{"formula": "A15 Cr3Ge", "xc": "hybrid DFT (HSE06)", "formation energy [eV per atom]": 0.7}
{"formula": "LiPdCu6", "sg": "P4/mmm, #123", "case": "1 + 1 superlattice", "xc": "r²SCAN+SOC", "DOS within ~0.4 eV of EF [states/eV per atom]": 0.264}
{"formula": "Rb2AgAuC4", "sg": "P-4m2, #115", "case": "2 + 2 superlattice", "xc": "GW (G0W0@r²SCAN)", "calculated band gap [eV]": 4.0}
{"formula": "ordered Sr0.5Ca0.5AgAs0.5P0.5", "sg": "P-3m1, #164", "case": "2 + 2 superlattice", "xc": "DFT (LDA)", "average volume per atom [Å³/atom]": 21}
{"formula": "V2Pd", "sg": "P4/nmm, #129", "xc": "DFT (LDA)", "remark": "doubtful: it includes the strain energy of another functional's geometry", "formation energy [eV per atom]": -0.2}
{"formula": "Co2Ni2In2BiSb", "sg": "Pm", "case": "1 + 1 superlattice", "xc": "hybrid DFT (HSE06)", "remark": "doubtful: it includes the strain energy of another functional's geometry", "formation energy [eV per atom]": 0.1}
{"formula": "MnFeNi4GaSi", "sg": "P4/mmm, #123", "case": "1 + 1 superlattice", "xc": "DFT (LDA)", "DOS within ~0.4 eV of EF [states/eV per atom]": 0.747, "spin polarization around the Fermi energy [%]": -40.08, "maximum site-projected spin moment [μB]": 3.424}
{"formula": "ordered BaLaCuSe1.5S1.5", "sg": "P-1, #2", "case": "2 + 2 superlattice", "xc": "DFT (r2SCAN)", "formation energy [eV per atom]": -1.9}
{"formula": "Ti6WIr5", "sg": "Cmmm", "xc": "SevenNet-0 (machine-learned potential)", "remark": "doubtful: it relaxed to a cell whose proportions differ from the given one's by over 8%", "average volume per atom [Å³/atom]": 15}
{"formula": "V6PdPt", "sg": "P-4m2", "case": "2 + 2 superlattice", "xc": "PET-OMAD-S (machine-learned potential)", "average volume per atom [Å³/atom]": 13}
{"formula": "Ac2H2ClFI2", "sg": "R3m, #160", "case": "1 + 1 superlattice", "xc": "rVV10", "electron effective mass [m_e]": 0.79}
{"formula": "Ag2CuNiIn4", "sg": "P-6m2", "case": "1 + 1 superlattice", "xc": "DFT (r2SCAN)", "DOS within ~0.4 eV of EF [states/eV per atom]": 0.398}